With r2SCAN+rVV10, we obtain for rock-salt-structured CaO with Ca-site Be substitution (2 in 16 f.u.) (one quasi-random cell, stress-free, space group P-1, pseudocubic axes a ≤ b ≤ c) (remark: not checked against measurements) an a-axis lattice constant of 4.740 Å, a lattice constant b of 4.747 Å, a cell length c of 4.760 Å, a V/Z of 26.74 Å3 and a largest absolute difference between a cell angle and 90° of 2.0 degrees.
Calculations on an O atom (bonded to 2 In and 2 Zn; 2.89 Å from the defect) at an O vacancy holding two H (charge 0; as two H on metals; the missing O was bonded to 3 In and 1 Zn; nearest metals In at 1.7 Å, Zn at 2.3 Å, In at 2.4 Å, In at 2.7 Å and In at 3.6 Å) in amorphous ternary oxide containing indium and zinc in a mole ratio of 1 to 3 with HSE06 on r2SCAN geometries (remark: such values missed their lab check; a learned potential made the glass) yield an electric quadrupole coupling constant C_Q of the O-17 nucleus of 2.72 MHz.
Calculations on the reaction O(surface) + 2 HBr(g) → 2 Br(surface) + H2O(g) on reorganized form of the bare monoclinic ZrO2 (001) facet after removal of 2.8 O/nm² and addition of 2 Br in place of each (1.07 nm² cell) with rev-vdW-DF2//r2SCAN+rVV10 (remark: not checked against measurements; a rebuilt layer, which a real surface needn't reach) yield an average reaction energy from zero to this coverage of -1.67 eV and a coverage-averaged reaction energy, 0.9 nm⁻² → this coverage of -1.13 eV.
Calculations on SrTiO3 in the cubic Pm-3m structure with 6.25% of the Ti atoms replaced by W (1.0×10²¹ cm⁻³) (periodic array of neutral dopants, at the undoped r2SCAN lattice, no spin-orbit coupling) with DFT-r2SCAN (remark: not checked against measurements) yield an impurity scattering potential for electrons (rms matrix element times cell volume) at q = 0.80 Å⁻¹ and 0.09 eV from the conduction band edge of 85 eV Å³.
With LAK on r2SCAN geometries, we obtain for an In atom (bonded to 5 O; 3.30 Å from the defect) at an O vacancy (charge +2; the missing O was bonded to 3 In; nearest metals In at 1.8 Å, In at 2.4 Å, In at 2.5 Å, In at 3.2 Å and In at 3.3 Å) in a-InGaZnO (In:Ga:Zn = 10:1:1) (remark: such values missed their lab check, which had only other elements; a learned potential made the glass) a ¹¹⁵In quadrupolar coupling constant C_Q of -232 MHz.
Calculations on titanium replacing hafnium in zircon-type hafnium(IV) silicate (net spin 0 μB at charge 0 and 1 μB at charge -1) with HISS (remark: such values missed their lab check) yield a vertical photoluminescence energy for electron capture at charge 0 of 3.23 eV, a vertical absorption energy for exciting an electron from the defect at charge -1 to the conduction band of 5.33 eV, a vertical PL energy, valence band hole captured by the defect at q = -1 of 2.88 eV and a vertical optical ionization energy, hole to the valence band, initial charge state 0 of 4.98 eV.
Calculations on nickel replacing hafnium in monoclinic hafnium(IV) oxide (P2_1/c) (charge -2, 2 unpaired electrons, no free-carrier scattering, 1e20 defects/cm³) with PBEsol (partly with r2SCAN force constants) + T-matrix and Boltzmann transport (remark: the same calculation in r2SCAN missed its lab check on dopants that give free carriers; leaves out scattering by the defect's spin or reorientation; the host's anharmonic force constants fit less well than usual) yield a mean phonon-defect scattering rate τ⁻¹ at 1.5 THz from the mass perturbation VM alone of 0.51 ns⁻¹, a mean phonon-defect scattering rate τ⁻¹ at 2 THz from the mass perturbation VM alone of 1.6 ns⁻¹, a mean phonon-defect scattering rate τ⁻¹ at 3 THz from the mass perturbation VM alone of 9.5 ns⁻¹, a mean phonon-defect scattering rate τ⁻¹ at 4 THz from the mass perturbation VM alone of 34 ns⁻¹, a mean phonon-defect scattering rate τ⁻¹ at 6 THz from the mass perturbation VM alone of 48 ns⁻¹ and a mean phonon-defect scattering rate τ⁻¹ at 8 THz from the mass perturbation VM alone of 38 ns⁻¹.
With LAK on r2SCAN geometries, we obtain for a Ga atom (bonded to 4 O; 2.88 Å from the defect) at interstitial H (charge +1; as a hydroxyl; nearest metals Ga at 2.4 Å, Zn at 2.6 Å, Ga at 2.7 Å, Ga at 2.9 Å and Zn at 3.0 Å) in amorphous In-Ga-Zn oxide (In:Ga:Zn = 1:3:2) (remark: such values missed their lab check; a learned potential made the glass) a ⁷¹Ga NMR quadrupolar coupling parameter C_Q of 16.2 MHz.
With rev-vdW-DF2//r2SCAN+rVV10, we obtain for the reaction HCl(g) → Cl(surface) + 1/2 H2(g) on bare 2×1-reconstructed diamond(100), dimers symmetric, following chlorine adsorption to 7.9 × 10¹⁴ cm⁻² (1.01 nm² cell) (remark: r2SCAN+rVV10 missed its lab check on metals; r2SCAN+rVV10's magnetism here may be an artefact) an average reaction energy from zero to this coverage of -1.17 eV.
With HISS, we obtain for self-trapped holes (a peroxide at charge +2) in amorphous Ga-Zn oxide (Ga:Zn = 1:2) (on atoms within a few Å of an O site at the top of the valence band, originally bonded to Zn at 1.94 Å, Zn at 1.95 Å, Zn at 1.99 Å, Zn at 2.04 Å) (remark: a learned potential made the glass; not checked against measurements, and a related check on crystals missed; one site in one model) a trap depth Ec − Et (2+/0) of 2.84 eV and a trap level Et − Ev (2+/0) of 0.82 eV.
With rev-vdW-DF2, we obtain for an ordered monolayer of the phosphonic acid C10H6F17O3P (R-PO(OH)2 → RPO3H* + ½ H2, R = 1H,1H,2H,2H-perfluorodecyl) on adsorbate-free Cu(110) surface (2.79 molecules per nm², 1 per cell) (remark: not checked against measurements; a thicker slab binds a little more weakly) a ΔE_rxn per molecule (vs uncoated surface + gas, negative if favourable) of -2.50 eV and a monolayer formation energy per unit area from the uncoated surface and the gas (negative if favourable) of -7.0 eV/nm².
Calculations on a Zn atom (bonded to 4 O; 2.19 Å from the defect) at an O vacancy (charge +2; the missing O was bonded to 1 In and 3 Zn; nearest metals Zn at 2.2 Å, Zn at 2.2 Å, Zn at 2.3 Å, In at 2.4 Å and Zn at 3.0 Å) in a-InGaZnO (In:Ga:Zn = 1:3:6) with HSE06 on r2SCAN geometries (remark: such values missed their lab check; a learned potential made the glass; includes a lasting rearrangement of the glass) yield a ⁶⁷Zn quadrupole coupling C_Q (eQV_zz/h) of 21.0 MHz.
Calculations on the etch step (*Ge)GeCl3 + Cl(g) → *Ge• + GeCl4(g) (Cl• breaking the last Ge-Ge back bond) on Ge(111), with one H on each top Ge atom (1.25 nm² cell) with rev-vdW-DF2//r2SCAN+rVV10 (remark: r2SCAN+rVV10 missed its lab check on barriers; a barrierless path may exist; any barrier to the etchant's arrival is left out; its electronic state is in doubt; semilocal DFT tends to lower or remove radicals' barriers; the saddle covers only a later part of the step; without the halogen atom's spin-orbit coupling) yield a ΔETS (relative to the separated reactants) of -1.48 eV.
Calculations on vacant Ga site near the interface of pseudomorphic Al0.25Ga0.75N on GaN(0001) (1.0 Å into the Al0.25Ga0.75N from interface 2, the N face, (000-1), of GaN against Al0.25Ga0.75N, at a site bonded to 4 N) with TASK (remark: one site in one model; one charge is only metastable; a broken-symmetry spin state; the same calculation in HSE06 missed its lab check) yield a Fermi level position above the GaN VBM where the stable charge state changes between +1 and 0 of -0.01 eV.
With DFT-HSE06, we obtain for tantalum in an interstitial position in zincblende gallium monoarsenide (charge +1, spin 1, about C3v symmetry, nucleus: As with 4 Ga at 2.45 to 2.59 Å and 1 Ta at 2.89 Å, 2.89 Å from the atom with the most spin, mean of 3 alike) (remark: the isotropic part lacks core polarization; in a test radical the isotropic part was over 25% off the all-electron value) a ⁷⁵As isotropic hyperfine coupling constant a_iso of -15.5 MHz and an axial hyperfine interaction parameter b for ⁷⁵As (where A∥ = a + 2b) of 7.58 MHz.
With HSE06 ΔSCF on r2SCAN+rVV10 geometries, we obtain for a B atom (in BCl2; bonded to 2 Cl, and to 2 O of the surface) of reacted BCl3 (split into BCl2 (on Al and O) and Cl (on Al)) on bare amorphous Al2O3 (coverage 0.90 per nm²) (remark: not checked against measurements; one small patch, and a learned potential made the glass; other products may be lower) a B 1s BE shift from B with 3 bonded Cl neighbors in BCl3 vapor of -0.77 eV.
With HISS, we obtain for the molecular O2 interstitial defect in amorphous GaZnO (Ga/Zn = 5/1) (at a site beside a void where it rests at charge 0 as a triplet O2 molecule, with O bonded to no metal, and O bonded to no metal, Fermi level at the conduction band minimum, against O2 gas) (remark: a learned potential made the glass; not checked against measurements, and a related check on crystals missed; without dispersion; one site in one model) a formation energy at charge 0 of 1.27 eV, a formation energy at charge -1 of -0.20 eV and a formation energy at charge -2 of -1.57 eV.
With RPBE on rescaled r2SCAN geometries, we obtain for a freestanding 0.73-nm-thick (110)-oriented thin film of ditantalum silicide (Ta2Si) (I4/mcm) (7 atomic layers, both faces Ta-terminated and cut 0.75 Å above the next Si layer) (remark: not checked against measurements) a formation energy per atom relative to the bulk compound at 0 K (chemical potential of excess atoms taken from silicon in the diamond structure) of 0.521 eV atom⁻¹ and a surface energy per nominal area at 0 K (excess atoms referenced to diamond-cubic Si) of 1.86 J/m2.
Calculations on the loss of SiI from adsorbed cyclo[CH(SiI)CHCHCHCH] to give Cp(ads) and SiI(ads) on C49-TiSi2(021) terminated by silicon (cell setting a < c < b) with harmonic transition-state theory on RPBE//rev-vdW-DF2 yield a log10(kf/s⁻¹) at 200 °C of 7.5, a log10(kf/s⁻¹) at 300 °C of 8.6, a log10(kf/s⁻¹) at 400 °C of 9.5 and a log10 of the backward rate constant in site⁻¹ s⁻¹ at 300 °C and unit coverages of 6.2.
With PBEsol on rescaled r2SCAN geometries, we obtain for N trapped at a vacancy of Al in NbAl3 (I4/mmm) (the lowest of the inequivalent Al sites, N next to 3 Al and 2 Nb, including the vacancy's formation, N taken from N2 gas, removed Al referred to the pure element) (remark: not checked against measurements) an E_sol (no ZPE) of 1.48 eV and a ZPE-corrected solution energy (ZPE from r2SCAN) of 1.50 eV.
With rev-vdW-DF2, we obtain for the band of the torsion of OH bonded to Si (one mode per cell) at the reacting site before the step O-Hf(C5H5)2Cl* + H2O → O-Hf(C5H5)2(OH)* + HCl (earlier: HfCp2Cl2 binds at O-H and loses Cl as HCl) on α-cristobalite SiO2(101) with a single-silanol density of 4.9 nm⁻² (1.6 nm² cell) (remark: not checked against measurements; less sure, as it couples to atoms that were held) an IR band intensity per simulation cell (electric field along the surface normal) of 0.5 km/mol.
Calculations on the reaction Ru(C6H6)(chd)* + O* → Ru(cyclo[CCHCHCHCHCH])(chd)* + OH* on Ru(10-11) (chd: 1,3-cyclohexadiene) with harmonic transition-state theory on optB88-vdW//rev-vdW-DF2 (remark: the same calculation in rev-vdW-DF2 missed its lab check on barriers; an adsorbate's ring lies on the surface, and has nearly left its metal) yield a log10 of the backward rate constant in site⁻¹ s⁻¹ at 300 °C and unit coverages of -19.5.
Calculations on HCHO adsorbed on Ir(100) with r2SCAN+rVV10//rev-vdW-DF2 (remark: the same calculation in rev-vdW-DF2 missed its lab check) yield an adsorption energy (negative values indicate binding) of -1.83 eV and a formation energy referenced to gas-phase CH4, H2O and H2 of 0.78 eV.
Calculations on Al on Y's site next to interstitial H in cubic Y2O3 (Ia-3) (charge +2, spin 1/2, on the Y site with 6 O at a mean 2.28 Å, about C1 symmetry, nucleus: Y with 6 O at 2.23 to 2.37 Å, 2.25 Å from the atom with the most spin) with DD-PBE0 on HSE06 geometries yield a Voronoi spin population of the atom of -0.012 electrons.
Calculations on anatase TiO2 with 1 Zn for Ti and 1 interstitial Zn in 16 formula units (lowest arrangement found, stress-free, space group Pmm2) with r2SCAN+rVV10 (remark: not checked against measurements) yield an average Zn–ligand bond length of 2.018 Å, a CN_eff(Zn) of 5.1, an average Ti–ligand bond length of 1.946 Å and a CN_eff(Ti) of 5.8.
With a collision-limit estimate on r2SCAN-D4//PBE0-D3(BJ), we obtain for the gas-phase reaction GaMe2(CF3) → GaMe2 + CF3 (remark: not checked against measurements) a log10 of the upper limit to the high-pressure-limit rate constant (s⁻¹) at 200 °C of -14.1, a log10 of the upper limit to the high-pressure-limit rate constant (s⁻¹) at 300 °C of -8.4 and a log10 of the upper limit to the high-pressure-limit rate constant (s⁻¹) at 400 °C of -4.4.
Calculations on Si3Ge (P-4m2) with Be on 2.08% of the Si sites (7.5×10²⁰ cm⁻³) (ordered alloy, periodic array of neutral dopants, site beside 2 Si and 2 Ge, at the undoped r2SCAN lattice, site symmetry mm2, no spin-orbit coupling) with LAK on r2SCAN geometries (remark: the same calculation in HSE06 missed its lab check; another form is close in energy, and other methods may prefer it) yield a computed Δ(EC − EV) of the pristine host with the same density p of jellium-compensated holes of 0.030 eV, a hole optical mass in the jellium-doped pure host at equal carrier density of 0.391 mₑ and a ħω_p (unscreened, undoped host with jellium background, equal hole density) of 2.30 eV.
Calculations on an In atom (neighbours O at 2.12, 2.18, 2.29, 2.31 and 2.63 Å; H at 1.72 Å; nearest metal In at 3.38 Å; 1.72 Å from the defect) at interstitial H (charge -1; as H on metal; nearest metals In at 1.7 Å, In at 3.1 Å, In at 3.1 Å, In at 3.2 Å and In at 3.5 Å) in non-crystalline In2O3 with DFT-r2SCAN (remark: not checked against measurements; a learned potential made the glass; usually not the lowest form at this charge; includes a lasting rearrangement of the glass; without the cell's charged background, about 0.2 eV higher per unit of positive charge; with the core hole its sign may differ) yield an initial-state ΔBE(In 1s) vs. the In mean in the defect-free film of 0.17 eV and a defect-induced initial-state shift in the In 1s binding energy of the same atom of -0.14 eV.
Calculations on gold in an interstitial position in cubic scandium sesquioxide with DFT-r2SCAN (remark: this charge state isn't settled) yield a nearest-neighbor Au-O distance (charge state +3) of 2.02 Å.
Calculations on a Zn atom (bonded to 4 O at 1.96 to 2.10 Å) in a-InGaZnO (In:Ga:Zn = 1:1:4) (defect-free, quenched sample 5) with DFT-r2SCAN (remark: such values missed their lab check; a learned potential made the glass) yield a ⁶⁷Zn quadrupole coupling C_Q (eQV_zz/h) of 23.0 MHz and an EFG asymmetry parameter η of 0.52.
With DFT-r2SCAN, we obtain for an O atom (bonded to 1 Ga and 2 Zn; to 1 Ga and 3 Zn without the defect; 3.55 Å from the defect) at interstitial H (charge -1; as a hydroxyl; nearest metals In at 2.3 Å, Ga at 2.5 Å, Ga at 2.6 Å, Ga at 2.7 Å and Zn at 3.0 Å) in a-InGaZnO (In:Ga:Zn = 2:3:1) (remark: not checked against measurements; a learned potential made the glass; metals trap two of the electrons, and in HSE06 such forms are almost never as stable as charge +1; includes a lasting rearrangement of the glass; without the cell's charged background, about 0.2 eV higher per unit of positive charge; with the core hole its sign may differ) an initial-state ΔBE(O 1s) vs. the O mean in the defect-free film of -0.28 eV and a defect-induced initial-state shift in the O 1s binding energy of the same atom of -0.71 eV.
With r2SCAN+rVV10 with HSE06 band edges, we obtain for Ru on Ge's site in cristobalite-like GeSe2 (I-42d) (in the growth that favours it most, with chemical potentials relative to the elements of -0.8 eV for Ru and -0.06 eV for Ge) (remark: an unsure finite-size correction; not checked against measurements) a charge-state -4 formation energy (EF at the VB maximum) of 10.45 eV.